Computed values

Calculations on the reaction Al(CH3)3(g) → Al(CH3)2* + CH3* (dissociative adsorption; Al(CH3)2 goes to the In rest atom and CH3 to the In adatom) at an adatom and the nearest rest atom (bare In and bare In) on clean InN(0001)-2×2 with In adatoms (1.30 nm² cell) with rev-vdW-DF2//r²SCAN+rVV10 (remark: not checked against measurements; its electronic state is in doubt) yield a binding energy before reaction (negative if bound) of -0.91 eV and an E(product) − E(separated reactants) of -0.60 eV.

Calculations on the recoil ejection of H from the surface of H-terminated Si(111) (one H per surface Si) after addition of 1.7 HCl per nm² (single recoil event of 4.131 eV, outermost H knocked outward at 0° to the surface normal, 1 H-Si bond to the substrate, 1.15 nm² supercell at 0 K) with r²SCAN molecular dynamics yield a peak retarding force on the recoiling hydrogen atom of 2.76 eV/Å, a displacement of H along the outward surface normal at the maximum restoring force of 0.80 Å, a trajectory angle to the surface normal upon detachment of the hydrogen of 45 degrees, a parallel kinetic energy E∥ of H on clearing the surface of 0.21 eV, a total kinetic energy of the slab atoms at the moment the H comes clear of 0.04 eV and a maximum substrate atom displacement at the moment of H escape of 0.20 Å.

Calculations on N on B's site in h-BN [P63/mmc] (at the measured lattice, charge -1, spin 1/2, about Cs symmetry, nucleus: B with 3 N at 1.38 to 1.48 Å, 2.84 Å from the atom with the most spin, mean of 2 alike) with PBEsol on HSE06 geometries (remark: a lower, rearranged state exists) yield an a_iso(¹¹B) of -1.22 MHz, a b(¹¹B) (A∥ = a + 2b) of -1.45 MHz, a ¹¹B quadrupolar coupling constant CQ of 3.36 MHz and a spin density integrated over the atom's Voronoi cell of 0.022 electrons.

Calculations on ScCp3 adsorbed on Al/Sc-terminated Al3Sc(111) precovered with 10.3 Sc per nm² (surface cell area 2.03 nm²) with rev-vdW-DF2 (remark: this method missed its lab check on clean surfaces; an adsorbed state may be short-lived; it may split as it lands) yield an adsorption energy ΔE_ads (exothermic negative) of -4.06 eV.